We ran GLLB-SC on ZrGeO4 in Cmmm, #65 (at 4.5 gigapascals) and found that its theoretical band gap is 3.79 eV. We ran r²SCAN on ZnAl2O4 spinel in Fd-3m, #227 and found that its average electron effective mass is 0.37 m_e.